Computed values

When GaIn4MgO8 [R3m] is calculated with r2SCAN meta-GGA, the ΔE_f is -1.94 eV per atom.
We ran sX-LDA on a (11-20) film of RbBS2 (about 8 Å thick, with K for the outermost Rb) and found that its calculated band-gap energy is 3.47 eV.
When Ba3HgMg3N3Sr3Zn2 [Pmmm] is calculated with DFT (PBEsol), the ΔE_f is -0.38 eV per atom.
When La6NSe3S2 [C2/m] is calculated with r2SCAN meta-GGA, the cell volume per atom is 25.8 A^3/atom.
We ran PET-OMAD-S (machine-learned potential) on the (11-20) surface plane of Cd2HgS3 [P3m1] (4.1 Å thick film) and found that its surface energy γ is 0.30 J m⁻².
We ran MS-PBEl on Ni2Ag2In5Bi [P3m1] and found that its mean density of states in a window of roughly ±0.4 eV centred on E_F is 0.420 states/eV per atom.
When the (110) surface of InSnI3 [C2/m] (8.6 Å film) is calculated with HSE06 hybrid DFT, the calculated minimum vertical band gap is 2.743 eV.
When neutral Ta_Hf in C2HfTa2 [Immm] (35-atom cell, μ_i = μ_i(pure element)) is calculated with r2SCAN+SOC (remark: doubtful: it includes the strain energy of another functional's geometry), the E_f is 0.82 eV.
When Ta3WMo2 [P4/mmm] is calculated with r2SCAN meta-GGA, the mean density of states in a window of roughly ±0.2 eV centred on E_F is 0.707 states/eV per atom.
When an atomically thin sheet of BiCu is calculated with DFT (PBEsol), the mean density of states in a window of roughly ±0.4 eV centred on E_F is 0.339 states/eV per atom.
When the (100) surface plane of Ag5MgSr [I-4m2] (10.8 Å thick film) is calculated with DFT (PBEsol), the workfunction is 3.97 eV.
We ran r2SCAN meta-GGA on HgMgS4Zn2 [Cm] and found that its electron effective mass m* is 0.19 m0.
We ran DFT (PBEsol) on P_S (site 2 of 3) in Hf3S8Sr2 [C2/m] (site fraction 1/16) and found that its total magnetic moment per cell is 1 μ_B and its max. atomic spin moment m_s is 0.436 μ_B.
When Ir8Co [I4/mmm] is calculated with CHGNet 0.3.0 (machine-learned potential), the cell volume per atom is 14.1 A^3/atom.
When MoTa2 [P-3m1] is calculated with DFT (PBEsol), the ΔE_f is -0.11 eV per atom.
When the (11-20) surface of MoGeO2 [R-3m] (4.2 Å film) is calculated with vdW-DF2 (remark: doubtful), the mean density of states in a window of roughly ±0.2 eV centred on E_F is 0.522 states/eV per atom.
When Zr_W in tetragonal BaO4W (site fraction 1/8) is calculated with OFR2 (remark: doubtful: it includes the strain energy of another functional's geometry), the substitutional energy is 2.57 eV.
When the (100) surface plane of Ge3Ni2O8 [C2/m] (9.4 Å thick film) is calculated with HSE06 hybrid DFT, the net magnetic moment μ is 0.31 μB per atom.
We ran HISS on a slab model of the (100) surface of Ag2Sn (thickness ~7 Å, Bi replacing the outermost Sn atoms) and found that its calculated band-gap energy is 0.00 eV.
We ran DFT (PBEsol) on CoNi2Ru3 [Cm] and found that its shortest interatomic distance d_min is 2.503 Å.
We ran r2SCAN+rVV10 on CoRu5TaTi [Pm] (remark: doubtful: it includes the strain energy of another functional's geometry) and found that its ΔE_f is -0.14 eV per atom.
When the (110) surface plane of CoY2Zn [P4/mmm] (7.2 Å thick film) is calculated with DFT (PBEsol), the net magnetic moment μ is 0.00 μB per atom.
When the (10-10) surface plane of Hf2Si [P-62m] (6.3 Å thick film) is calculated with DFT (PBEsol), the surface energy γ is 2.43 J m⁻².
We ran DFT (PBEsol) on the (100) surface plane of Sb2Sc2YZr [I4mm] (4.2 Å thick film) and found that its surface energy γ is 1.33 J m⁻².